Computed values

Task: estimate the Meep, on r²SCAN+rVV10 result for BiPtTh (space group F-43m).
Answer: image contrast of the mask's dense lines 93.4 % and mask's best-focus shift between two pitches 8.1 nm

Q: What does Meep, on r²SCAN give for manganese monoboride (space group I4_1/amd)?
A: The image contrast of the mask's dense lines is 96.4 % and the mask's best-focus shift between two pitches is 5.7 nm.

Task: estimate the Meep, on r²SCAN result for RuB3 (space group P-6m2).
Answer: image contrast of the mask's dense lines 99.0 % and mask's best-focus shift between two pitches 6.0 nm

Task: estimate the Meep, on r²SCAN result for Al4B9 (space group R-3m).
Answer: image contrast of the mask's dense lines 96.5 % and mask's best-focus shift between two pitches 5.2 nm

Task: estimate the Meep, on r²SCAN result for PaAu2Sn (space group I4/mmm).
Answer: image contrast of the mask's dense lines 94.2 % and mask's best-focus shift between two pitches 7.4 nm

Task: estimate the Meep, on r²SCAN result for W6Nb8O7 (space group P4/mmm).
Answer: image contrast of the mask's dense lines 93.2 % and mask's best-focus shift between two pitches 7.9 nm

Q: What does Meep, on r²SCAN give for CaAl2Si2 (space group P-3m1)?
A: The image contrast of the mask's dense lines is 92.4 % and the mask's best-focus shift between two pitches is 16.6 nm.

Task: estimate the Meep, on r²SCAN with the gap of HSE06 result for AlReGe (space group P4/nmm).
Answer: image contrast of the mask's dense lines 92.4 % and mask's best-focus shift between two pitches 5.0 nm

Task: estimate the Meep, on r²SCAN result for Ir2TaB2 (space group Cc).
Answer: image contrast of the mask's dense lines 96.1 % and mask's best-focus shift between two pitches 5.7 nm

Q: What does Meep, on r²SCAN give for ScW2B4 (space group Immm)?
A: The image contrast of the mask's dense lines is 94.4 % and the mask's best-focus shift between two pitches is 6.7 nm.

Q: What does Meep, on r²SCAN give for NbTa2N3 (space group P-62m)?
A: The image contrast of the mask's dense lines is 98.6 % and the mask's best-focus shift between two pitches is 6.4 nm.

Task: estimate the Meep, on r²SCAN result for Zn3Pt3TiHf2 (space group Cmcm).
Answer: image contrast of the mask's dense lines 94.1 % and mask's best-focus shift between two pitches 6.6 nm

Q: What does Meep, on r²SCAN with the gap of HSE06 give for LaSiO (space group R-3m)?
A: The image contrast of the mask's dense lines is 98.0 % and the mask's best-focus shift between two pitches is 5.8 nm.

Task: estimate the Meep, on r²SCAN+rVV10 result for Ga3Ir2Ru2Hf (space group I-42d).
Answer: image contrast of the mask's dense lines 96.3 % and mask's best-focus shift between two pitches 5.6 nm

Task: estimate the Meep, on r²SCAN result for La2B5 (space group P21/c).
Answer: image contrast of the mask's dense lines 95.9 % and mask's best-focus shift between two pitches 6.4 nm

Q: What does Meep, on r²SCAN give for Ir3ThB2 (space group P6/mmm)?
A: The image contrast of the mask's dense lines is 97.8 % and the mask's best-focus shift between two pitches is 5.7 nm.